DFT results

- InP (111)A (clean, 2x2 reconstruction), reaction CCl4(g) → CCl3* + Cl* (dissociative adsorption; CCl3 goes to the P atom and Cl to the In atom) at two bonded surface atoms (bare In and bare P), 1.80 nm² surface cell: RPBE//r²SCAN+rVV10 (remark: r2SCAN+rVV10 missed its lab check on barriers) activation barrier from the adsorbed state 0.39 eV, transition state energy with respect to the isolated reactants 0.61 eV, reverse barrier 0.60 eV, energetic span of the reaction path (largest rise from any state to a later one) 0.61 eV
- fluorine interstitial (F_i) in amorphous In-Zn oxide with In:Zn = 1:3: HISS (remark: a learned potential made the glass; not checked against measurements; a lower hop is often missed; one hop doesn't show how mobile it is) σ_site of the lowest single-jump barrier for F migration, charge -1 0.38 eV
- Mo(110)-(2×1)-O (θ = 1/2, 3-fold hollow sites), surface Mo atom (bonded to O and 10 Mo, and to O of the adsorbate; 1.1 Å below the adsorbate-free surface's top heavy atom; one of 2 alike) beside intact adsorbed Si(OEt)4, coverage 0.89 × 10¹⁴ cm⁻²: PBEsol ΔSCF on r²SCAN+rVV10 geometries (remark: its lab check passed, but had no case like this; at best metastable, as a reacted form is lower) binding energy of the Mo 3d5/2 photoemission line (zero at the Fermi level, calibrated using one measured line) 228.07 eV, Mo 3d5/2 binding energy shift relative to the substrate peak 0.17 eV
- Al–As bond oxidation in Al(OH)2(H2O)-AsH2 (AlAs cluster model) by aqueous Br2, stepwise oxidative pathway, 1 M etchant, 3 added explicit waters: ωB97M-V/SMD//B3LYP-D4 (remark: this method missed its lab check; rough, as its top isn't a saddle; the metal has fewer neighbors than in many solids, so may react far more easily than its film; the metal may hold too few waters; ωB97M-V's barriers on metals are below measured ones) gas-phase electronic contribution to the activation free energy at 25 °C -145.4 kJ/mol, continuum solvation contribution to the Gibbs energy of activation at 25 °C 79.8 kJ/mol, contribution of the zero-point energy change to the free energy of activation at 25 °C 10.7 kJ/mol, thermal enthalpy contribution to the Gibbs free energy of activation at 25 °C -3.0 kJ/mol, entropy term (-TΔS) of the free energy barrier at 25 °C 62.6 kJ/mol